{"formula": "PtPd3In4", "sg": "R-3m, #166", "case": "neutral Pd vacancy (8-fold site), 32-atom cell, chemical potentials of the pure elements", "xc": "hybrid DFT (HSE06)", "remark": "doubtful: it includes the strain energy of another functional's geometry", "E_form [eV]": 1.4}
{"formula": "Ca2Rh3Al", "sg": "R-3m, #166", "case": "neutral Rh on the Al site, 24-atom cell, chemical potentials of the pure elements", "xc": "DFT (PBEsol)", "E_form [eV]": 1.4}
{"formula": "Hf2ZrTiSi8", "sg": "C222", "case": "neutral Si vacancy (next to 2 Hf, 9 Si, 1 Ti and 2 Zr), 24-atom cell, from the pure elements", "xc": "DFT (r2SCAN)", "E_form [eV]": 2.1}
{"formula": "YSnSe2O", "sg": "P4/nmm, #129", "case": "neutral Se on the Sn site, 30-atom cell, chemical potentials of the pure elements", "xc": "PET-OMat-S (machine-learned potential)", "remark": "doubtful: it includes the strain energy of another functional's geometry", "E_form [eV]": 1.2}
{"formula": "KNa2Ag3P2", "sg": "R-3m, #166", "case": "neutral K vacancy, 32-atom cell, chemical potentials of the pure elements", "xc": "r2SCAN+D3(BJ)", "remark": "doubtful: it includes the strain energy of another functional's geometry", "E_form [eV]": 2.3}
{"formula": "GeSe", "sg": "Cm, #8", "case": "neutral Ge vacancy (3-fold site), Ge-rich limit, 30-atom supercell", "xc": "WC", "remark": "doubtful: it includes the strain energy of another functional's geometry", "E_form [eV]": 1.0}
{"formula": "VW7", "sg": "P4/mmm, #123", "case": "neutral W vacancy (site 2 of 4), V-rich limit, 32-atom supercell", "xc": "optB88-vdW", "remark": "doubtful: it includes the strain energy of another functional's geometry", "E_form [eV]": 3.7}
{"formula": "IrPtGe2", "sg": "P2_1/m, #11", "case": "neutral Ge vacancy (6-fold site), 32-atom cell, chemical potentials of the pure elements", "xc": "r2SCAN+SOC", "remark": "doubtful: it includes the strain energy of another functional's geometry", "E_form [eV]": 2.7}